First-principles data

Compound; Space group; System; Method; Remark; Result
molybdenum; Im-3m; substitutional-interstitial Ru-C pair (Ru on the Mo site), separated by 2.11 Å, 4 host atoms adjacent to both, 5 Mo around C, 108-site supercell; DFT (r2SCAN); "not checked against measurements; may not be converged with the k-mesh"; Eb (positive if bound) -0.013 eV
ruthenium; P6_3/mmc; substitutional-interstitial Mg-C pair (Mg on the Ru site), supercell with 96 lattice sites; DFT (r2SCAN); "not checked against measurements; the interaction reaches far, so further shells and periodic images may matter"; binding energy (most stable structure identified, positive for attraction and negative for repulsion) 0.378 eV
copper; Fm-3m; substitutional-interstitial Ir-O pair (Ir on the Cu site), separated by 2.08 Å, 4 host atoms adjacent to both, 5 Cu around O, 108-site supercell; RPBE on rescaled r2SCAN geometries; not checked against measurements; Eb (positive if bound) -0.438 eV